First-principles data

Q: What does PBEsol give for orthorhombic In₂B₂N₃P in Imm2?
A: The E_form is 0.00 eV atom⁻¹.

Task: estimate the HSE06 result for orthorhombic WAu₅ in Cmmm.
Answer: E_form 0.46 eV atom⁻¹

Q: What does HSE06 give for tetragonal Ni₄Cu₅ in I4/mmm (remark: doubtful)?
A: The E_form is 0.03 eV atom⁻¹.

Q: What does PBEsol give for hexagonal Hf₃Ti₃CoSb₂ in P6̄2m?
A: The E_form is -0.47 eV atom⁻¹.

Q: What does LDA give for tetragonal YPd₂Sn₂ in I4/mmm?
A: The E_form is -0.71 eV atom⁻¹.

Task: estimate the HSE06 result for NiAs-type IrSn in P6₃/mmc (remark: doubtful: it includes the strain energy of another functional's geometry).
Answer: E_form -0.35 eV atom⁻¹

Task: estimate the PET-OMat-S (machine-learned potential) result for hexagonal WRuCo in P6₃/mmc.
Answer: E_form -0.04 eV atom⁻¹

Q: What does r²SCAN give for monoclinic ordered Mg₀.₂₅Cd₀.₂₅Zn₀.₅Te₀.₂₅Se₀.₇₅ in Pm?
A: The E_form is -0.84 eV atom⁻¹.

Task: estimate the PBEsol result for orthorhombic ScAgHfSe₄ in Imma.
Answer: E_form -1.19 eV atom⁻¹

Q: What does RPA@r²SCAN give for Ti3TaC2N2 in R-3m?
A: The E_form is -1.32 eV atom⁻¹.

Q: What does LDA give for trigonal Mg₃Cd₂HgSe₆ in P3m1?
A: The E_form is -0.83 eV atom⁻¹.

Task: estimate the RPA@r²SCAN result for chalcopyrite silver aluminum sulfide.
Answer: E_form -1.02 eV atom⁻¹

Q: What does r²SCAN give for tetragonal ZrSiC₂ in P4̄m2?
A: The E_form is -0.06 eV atom⁻¹.

Q: What does BEEF-vdW give for HfZr3Co4 in Pmmm (remark: doubtful: it includes the strain energy of another functional's geometry)?
A: The E_form is -0.30 eV atom⁻¹.

Q: What does PBEsol give for orthorhombic Fe₃Co₃Pt₂ in Pmm2?
A: The E_form is 0.00 eV atom⁻¹.

Q: What does vdW-DF give for Hf3ZrC2 in R-3m (remark: doubtful: it includes the strain energy of another functional's geometry)?
A: The E_form is -0.72 eV atom⁻¹.

Task: estimate the WC result for tetragonal MgAg₅P in P4/mmm (remark: doubtful: it includes the strain energy of another functional's geometry).
Answer: E_form 0.00 eV atom⁻¹

Q: What does PBEsol give for Fe2S3 in C2/m?
A: The E_form is -0.39 eV atom⁻¹.

Q: What does RPA@r²SCAN give for orthorhombic WCu₃ in Immm?
A: The E_form is 0.47 eV atom⁻¹.

Task: estimate the rev-vdW-DF2 result for tetragonal ordered Hf₀.₅Ti₀.₅Ir₂Zn in I4̄m2 (remark: doubtful: it includes the strain energy of another functional's geometry).
Answer: E_form -0.64 eV atom⁻¹

Q: What does r²SCAN+rVV10 give for triclinic HgGe₂O₅ in P1̄ (remark: doubtful: it includes the strain energy of another functional's geometry)?
A: The E_form is -1.50 eV atom⁻¹.

Task: estimate the WC result for Hf3NbC2Si2 in P-3m1 (P-3m1 order with 0% unlike pairs) (remark: doubtful: it includes the strain energy of another functional's geometry).
Answer: E_form -0.81 eV atom⁻¹

Q: What does OFR2 give for NbTiSn2Se8 in C2/m (remark: doubtful: it includes the strain energy of another functional's geometry)?
A: The E_form is -0.67 eV atom⁻¹.

Task: estimate the revTPSS result for Ga4Al3P3As4 in Imm2 (remark: doubtful: it includes the strain energy of another functional's geometry).
Answer: E_form -0.40 eV atom⁻¹

Q: What does PBEsol give for tetragonal KIn₃P₂Te₂ in P4̄m2?
A: The E_form is -0.36 eV atom⁻¹.

Task: estimate the RPA@r²SCAN result for NiS2 in P-3m1.
Answer: E_form -0.34 eV atom⁻¹
Experiment gives NiS2 (phase not stated) a formation enthalpy of -140 kJ/mol (298 K, from rhombic sulfur).

Task: estimate the r²SCAN+D3(BJ) result for ZrTa2S2Se4 in P3m1.
Answer: E_form -1.15 eV atom⁻¹

Q: What does PBEsol give for trigonal HfAlNbN₃ in P3̄m1 (P3̄m1 configuration, 33% heteroatomic pairs)?
A: The E_form is -1.36 eV atom⁻¹.

Task: estimate the WC result for tetragonal Pb₂ZnTcO₆ in I4/m (remark: doubtful: it includes the strain energy of another functional's geometry).
Answer: E_form -1.41 eV atom⁻¹

Q: What does HSE06 give for monoclinic Tl₂RuCl₂Br₄ in C2/m (remark: doubtful: it includes the strain energy of another functional's geometry)?
A: The E_form is -0.79 eV atom⁻¹.

Q: What does LDA give for hexagonal BaPtS₃ in P6₃/mmc (remark: doubtful: it includes the strain energy of another functional's geometry)?
A: The E_form is -1.13 eV atom⁻¹.

Q: What does MACE-MPA-0 (machine-learned potential) give for rhombohedral Ni₂Se₃ in R3̄?
A: The E_form is -0.28 eV atom⁻¹.